r²SCAN gives Al₂CoRh (Fm3̄m) a density of states within about 0.2 eV of the Fermi level of 0.343 states/eV per atom and a mean Fermi velocity of 3.988 10⁵ m/s.
GGA-PBEsol predicts that ordered AlP₀.₂₅As₀.₅Sb₀.₂₅ (Pm) has a hole mass (harmonic mean over directions) of 0.360 m_e.
PBEsol+D3(BJ) predicts that AlGaNAs (Cm) (remark: doubtful: it includes the strain energy of another functional's geometry) has a formation energy of -0.29 eV per atom.
GGA-PBE predicts that AsCoO₃ (R3c) (+2% biaxial strain in the (0001) plane) (remark: doubtful: the gap is so narrow that the bands may be crossed or inverted) has a calculated smallest direct gap of 0.415 eV.